Calculated properties

Ca3Ag3Zn8 (Immm) | r2SCAN meta-GGA | incompressibility: 65 GPa